Computed values

ωB97M-V//r2SCAN+rVV10 run on GaMe3 adsorbed on hydroxylated monoclinic ZrO2(-111), with 2.3 terminal OH, 2.3 bridging OH and 2.3 H2O per nm², coverage 0.75 per nm², intact (remark: not checked against measurements; a bond of the surface opens) finished: E_ads (negative for stable adsorption) = -1.10 eV
r2SCAN+rVV10 run on sixfold-coordinated site on ScF3(100), ligand transfer F* + AlCl(CH3)2 → Cl* + AlF(CH3)2, which hands Cl to a top Sc atom (originally bonded to 6 F), 1.62 nm^2 surface supercell finished: Bader charge of the reacting Sc at the TS = 2.28 e, Bader charge of the reacting F at the TS = -0.89 e, Bader charge of the reacting Al at the TS = 2.49 e, Bader charge of the reacting Cl at the TS = -0.70 e
HSE06 on r2SCAN geometries run on Ta atom dissolved interstitially in amorphous Si2N2O, E_F − E_VBM = E_g/2 (remark: not checked against measurements; a learned potential made the glass; the guest binds to a flaw of the glass in some cells) finished: thermodynamically stable charge state = 1 e
r2SCAN run on 3C-SiC, substitutional Na on the C site (Na_C), q = +2, S = 1/2, Na displaced from the lattice site finished: distance of the sodium atom from its nominal lattice position = 0.91 Å
rev-vdW-DF2 run on HCOOH(ad) → CHOH(ad) + O(ad) on Cp/Mo(321) (Cp precoverage 2.4 × 10¹⁴ cm⁻²), cell cross-section 1.67 nm^2 (remark: this method missed its lab check on clean surfaces' barriers; the layer has a lower arrangement that the search missed) finished: intrinsic activation energy of the surface step, from the adsorbed reactant = 0.21 eV, reverse barrier height, E_b,rev, from products at infinite separation on the surface = 1.35 eV
harmonic transition-state theory on optB88-vdW//rev-vdW-DF2 run on the reaction N2O* → N2* + O* on Rh(111) precovered with 3.0 CH2CHCH2 per nm², 1.01 nm² cell (remark: the same calculation in rev-vdW-DF2 missed its lab check on clean surfaces' barriers; no saddle was found on the path) finished: log₁₀(k_−1/s⁻¹), reverse step, per site with θ = 1 for each reacting adsorbate, T = 300 °C = -7.7, log10 of the reactive sticking probability at 300 °C, assuming no blocking by the layer = 0.0
HSE06 run on ZrSiO4 (space group No. 141), H–F complex (H_i–F_O), charge -1, spin 1/2, about C1 symmetry, nucleus: O with 1 Si at 1.61 Å and 2 Zr at 2.19 Å, 2.19 Å from the atom with the most spin, the higher in isotropic coupling's size of 2 such finished: isotropic hyperfine parameter a for ¹⁷O = 4.88 MHz, axial component of the ¹⁷O hyperfine tensor, (A∥ − A_iso)/2 = -1.52 MHz, Voronoi spin population of the atom = 0.033 electrons, spin-up minus spin-down s occupation in the atom's PAW sphere = -0.001 electrons, site-projected net spin of p character (PAW sphere) = 0.001 electrons
r2SCAN+rVV10//rev-vdW-DF2 run on solid C6H20N4Si (SMILES CN(C)N[Si](C)(C)NN(C)C), molecular solid crystallizing in P-1, primitive cell containing 2 formula units (remark: the same calculation in rev-vdW-DF2 missed its lab check on differences between like compounds; melting and decomposition are ignored) finished: log10 of the vapor pressure in Pa at -25 °C = -1.4, log10 of the vapor pressure in Pa at 25 °C = 1.8
RPBE ΔSCF on r2SCAN+rVV10 geometries run on distorted cubic TaN(100) without adsorbates, C atom (bonded to 3 H and In, and to Ta of the surface; one of 2 alike) of intact adsorbed InMe3, areal coverage of 0.65 per square nanometer (remark: not checked against measurements; the thin slab distorts; the surface is metastable, as it has a lower form; the slab is probably too thin, so it may be 0.4 eV off; at best metastable, as a reacted form is lower) finished: chemical shift ΔE_b of the C 1s core level, vacuum-referenced by adding the adsorbate-free surface's work function, relative to C bound to 3 H and In in an isolated In(CH3)3 molecule = -1.54 eV
PBEsol run on NH2/NH-terminated β-Si3N4(0001) (6.0 NH2 nm⁻², 6.0 NH nm⁻²), band of the C-C stretch of CH bonded to two C and Hf (mixed with the bend of CH bonded to two C and Hf; the 2nd highest in wavenumber of 3 such; 6 modes per cell) at the reacting site after the step N-H* + Hf(MeCp)2Me(OMe) → N-Hf(MeCp)2(OMe)* + CH4, supercell cross-section 1.5 nm² (remark: not checked against measurements; the product may have lower forms) finished: IR intensity per cell from the dynamic dipole normal to the surface = 8.9 km/mol
r2SCAN+rVV10 run on ferroelectric Pca2_1 ZrO2(001) film sandwiched between W(110) electrodes under short-circuit conditions, 8 cation planes thick, bcc W strained to fit the film, abrupt single-domain model, polarization counted from cubic fluorite, with 1/2 O added and 1/2 H added for each outermost cation at its top interface, polarized toward the top interface (remark: not checked against measurements) finished: Φ_n(top interface) − Φ_n(stoichiometric top interface) = -0.60 eV
PBEsol on HSE06 geometries run on baddeleyite-type HfO2, Nb–N complex (Nb_Hf–N_O), charge +1, spin 1/2, on the O site with 3 Hf at a mean 2.08 Å, about C1 symmetry, nucleus: O with 3 Hf at 2.04 to 2.13 Å, 2.79 Å from the atom with the most spin (remark: this charge is never the stable one; the sign means little, as η is near 1) finished: nuclear quadrupole coupling constant of ¹⁷O = 0.69 MHz
HSE06 on r2SCAN+rVV10 geometries run on Ca-doped monoclinic Hf0.5Zr0.5O2 (P21/c) with Ca on 6.25% of cation sites and charge-compensating vacancies on 3.12% of O sites, in-plane cell vectors of the polar phase's (001) plane scaled by -2% biaxial strain, own orientation of lowest energy, one special quasi-random Hf15Zr15Ca2O62 cell (remark: not checked against measurements) finished: energy referenced to the polar Pca21 film = -33.0 meV per formula unit
r2SCAN run on wurtzite GaN (space group No. 186), Mn–Li complex (Mn_Ga–Li_Ga), charge -1, Cs symmetry, local vibrational mode: the 4th highest of 7, in a phonon gap (remark: its lab check passed, but had no case like this) finished: harmonic wavenumber = 425 1/cm, harmonic frequency with ⁶Li replacing ⁷Li at the defect's Li site = 433 1/cm
r2SCAN+rVV10 run on hydroxyl-covered (0001) face of alpha-Al2O3 with 15.3 bridged OH groups/nm², band of the bend of OH bonded to Hf (one mode per cell) at the reacting site before the step O-H* + O-Hf(OH)3* → (O)2Hf(OH)2* + H2O (earlier: HfCl4 binds at O-H and loses Cl as HCl, then H2O replaces the grafted group's Cl with OH, releasing HCl (three times)), supercell cross-section 1.4 nm² (remark: such values missed their lab check in r2SCAN+rVV10; less sure, as it couples to atoms that were held) finished: harmonic wavenumber = 481 1/cm
LAK on r2SCAN geometries run on amorphous In-Ga-Zn oxide (In:Ga:Zn = 2:3:1), O atom (bonded to 1 In, 1 Ga and 1 Zn; 2.92 Å from the defect) at an O vacancy holding one H (charge -1; as H on metal; the missing O was bonded to 1 In, 1 Ga and 2 Zn; nearest metals Zn at 1.8 Å, Zn at 1.9 Å, Ga at 2.1 Å, In at 2.4 Å and In at 3.4 Å) (remark: such values missed their lab check; a learned potential made the glass; metals trap two of the electrons, and in HSE06 such forms are almost never as stable as charge +1) finished: ¹⁷O QCC (C_Q) = 4.05 MHz